Calculated properties

Compound & Method & Remark & Result \\
\hline
Pnma PbCl2(001) on P63/mmc WSe2(0001) & r2SCAN+rVV10 & - & work of separation W$_{sep}$ 0.280 J/m^2; minimum distance across the interface d$_{min}$ 3.39 Å; dipole potential step across the interface 0.0534 eV \\
cubic ZrO$_2$(111) covered by hexagonal CdSe(10$\bar{1}$0) & r2SCAN+rVV10 with HSE06 band edges & - & valence band offset E$_v$(CdSe) − E$_v$(ZrO$_2$) 2.37 eV; conduction band offset E$_c$(CdSe) − E$_c$(ZrO$_2$) -1.16 eV \\
cubic ErAs(100) deposited on cubic TiN(100), coincidence cell 2 & r2SCAN+rVV10 & - & work of separation W$_{sep}$ 1.12 J/m^2; minimum distance across the interface d$_{min}$ 2.57 Å; work function of ErAs minus that of TiN 1.35 eV \\
F-43m ZnS(100) on Pnma Cd2GeAs4(101), fit 2 & r2SCAN+rVV10 & - & work of separation W$_{sep}$ 0.793 J/m^2; minimum distance across the interface d$_{min}$ 2.47 Å; dipole potential step across the interface 0.0963 eV \\
monolayer BiOCl on Nb(100) & r2SCAN+rVV10 & the sheet didn't stay whole & ideal work of separation (unrelaxed) 1.10 J/m^2; vertical distance between the monolayer and the surface 2.23 Å; contact work function 3.85 eV; vacuum level with the sheet relative to that without it 0.287 eV \\
cubic AlAs(110) covered by rhombohedral LaSb$_5$O$_{12}$(10$\bar{1}$4) & r2SCAN+rVV10 with HSE06 band edges & - & valence band offset E$_v$(LaSb$_5$O$_{12}$) − E$_v$(AlAs) -2.65 eV; conduction band offset E$_c$(LaSb$_5$O$_{12}$) − E$_c$(AlAs) 0.0694 eV \\
monolayer PtTe$_2$ stacked on monolayer BiI$_3$ & r2SCAN+rVV10 with HSE06 band edges & unreliable, as it has next to no gap; this method failed a lab check: barrier for holes & valence band offset E$_v$(BiI$_3$) − E$_v$(PtTe$_2$) -2.24 eV \\
In$_{0.25}$Ga$_{0.75}$As/Al$_{0.125}$Ga$_{0.875}$As$_{0.9375}$P$_{0.0625}$ interface on GaAs(001) & HSE06 + spin-orbit coupling & - & conduction band offset E$_c$(Al$_{0.125}$Ga$_{0.875}$As$_{0.9375}$P$_{0.0625}$) − E$_c$(In$_{0.25}$Ga$_{0.75}$As) 0.340 eV; valence band offset E$_v$(In$_{0.25}$Ga$_{0.75}$As) − E$_v$(Al$_{0.125}$Ga$_{0.875}$As$_{0.9375}$P$_{0.0625}$) 0.201 eV; calculated bandgap of In$_{0.25}$Ga$_{0.75}$As 0.950 eV; calculated bandgap of Al$_{0.125}$Ga$_{0.875}$As$_{0.9375}$P$_{0.0625}$ 1.49 eV \\